Calculations on RaTl3 [P63/mmc] with r2SCAN yield a computed electronic band gap of 0.0 eV.
With r2SCAN+rVV10, we obtain for C22H28MnN4O6 [No. 2] a computed electronic band gap of 2.1 eV.
With HSE06, we obtain for V2Mo2O11 [R-3m] a computed electronic band gap of 1.8 eV.
Calculations on potassium tetrafluorocuprate(II) (K2CuF4) [No. 64] with HSE06 yield a computed electronic band gap of 4.6 eV.
With r2SCAN, we obtain for Ca2NiP [No. 38] a computed electronic band gap of 0.0 eV.
Calculations on H3S2 [P1] with HSE06 yield a computed electronic band gap of 4.7 eV.
Calculations on Fr2RbNbF6 [Fm-3m] with HSE06 yield a computed electronic band gap of 2.2 eV.
With HSE06, we obtain for Ba3PtO4 [I4/mmm] a computed electronic band gap of 3.0 eV.
Calculations on Ra2La2MgTi3O12 [R-3m] with HSE06 yield a computed electronic band gap of 3.9 eV.
Calculations on CsMnGe2Br8 [No. 2] with HSE06 yield a computed electronic band gap of 1.0 eV.
Calculations on Ca2Pd2Cu4P5 [No. 139] with r2SCAN yield a computed electronic band gap of 0.0 eV.
With HSE06, we obtain for BaSnAs2 [No. 140] a computed electronic band gap of 0.3 eV.
Calculations on C6H4KN3O3S [No. 19] with HSE06 yield a computed electronic band gap of 4.4 eV.
Calculations on K2SmP2S7 [C2] with HSE06 (remark: 4f levels left out) yield a computed electronic band gap of 3.3 eV.
Calculations on KNaPt(CN)4·3H2O [No. 9] with r2SCAN+rVV10 yield a computed electronic band gap of 1.2 eV.
Calculations on Sc4BBr5 [No. 12] with HSE06 yield a computed electronic band gap of 0.0 eV.
Calculations on CaEuV2O8 [No. 119] with HSE06 yield a computed electronic band gap of 0.0 eV.
Calculations on Mn3Ni2RhP3 [No. 38] with r2SCAN yield a computed electronic band gap of 0.0 eV.
Calculations on Cd2OS [I-42d] with HSE06 yield a computed electronic band gap of 1.3 eV.
Calculations on KMgNiIO6 [No. 149] with r2SCAN yield a computed electronic band gap of 2.4 eV.
Calculations on CaAgAuGa2 [No. 44] with r2SCAN yield a computed electronic band gap of 0.0 eV.
Calculations on Tl-1212 TlBa2YCu2O7 with HSE06 yield a computed electronic band gap of 2.5 eV.
Calculations on MgPd5Se [No. 123] with HSE06 yield a computed electronic band gap of 0.0 eV.
With HSE06, we obtain for CsK2Cd2Cl7 [No. 139] a computed electronic band gap of 3.9 eV.